Calculated properties

r2SCAN+rVV10 shifted to the HSE06 gap gives InAlTe2 (I-42d) a refractive index at 589 nm (across c) of 4.44 and a refractive index at 589 nm (along c) of 3.55.

r2SCAN+U gives AlMoF6 (No. 225) a density of 3.43 g/cm³.